DFT results

4H-SiC, magnesium–aluminum defect pair (Mg_{Si}–Al_{Si}), minimum-energy configuration at every charge state / r²SCAN (remark: the spin is unsure; not checked against measurements) / transition level ε(0/-) measured from the VBM 0.48 eV / shift per unit pressure of the (0/-1) defect level measured from the valence band edge, ET − EV 1 meV/GPa / pressure coefficient of the depth of the (0/-1) charge transition level below the conduction band edge 1 meV/GPa
MgO (Fm-3m), N on O's site, net spin 1 μB at charge +2 and 2 μB at charge +1 / HISS (remark: one charge is never the lowest (negative U); this method missed its lab check) / transition level ε(2+/+) measured from the VBM 0.65 eV / transition level ε(2+/+) measured down from the CBM 7.16 eV
luzonite AlGa3As4 (P-43m), substitutional cadmium impurity at the aluminum site, atomically ordered alloy / r²SCAN with HSE06 band edges (remark: may be too deep; only probably shallow; this method missed its lab check) / transition level ε(0/-) measured from the VBM 0.14 eV / transition level ε(0/-) measured down from the CBM 1.53 eV
wurtzite GaN, vacancy–fluorine defect pair (V_{Ga}–F_{N}), minimum-energy configuration at every charge state / DD-r²SCAN (remark: not checked against measurements) / transition level ε(0/-) measured from the VBM 1.85 eV / shift per unit pressure of the (0/-1) defect level measured from the valence band edge, ET − EV -1 meV/GPa / pressure coefficient of the depth of the (0/-1) charge transition level below the conduction band edge 38 meV/GPa